Computed values

P at the Σ11 (113)[1-10] symmetric tilt grain boundary in fcc Rh, 1.19 solute atoms per nm² by r²SCAN (remark: this method missed its lab check) -> min. E_seg, E(most stable segregation site) − E(most stable site in bulk Rh) -0.78 eV